Within GGA-PBEsol, Al2Pt2VTa (space group P-4m2) (remark: without LO-TO splitting) is found to have a highest Γ-point phonon frequency of 340 1/cm. Zn4S3Se (space group R3m) was studied in GGA-PBEsol (remark: without LO-TO splitting), where its highest Γ-point phonon frequency equals 334 1/cm.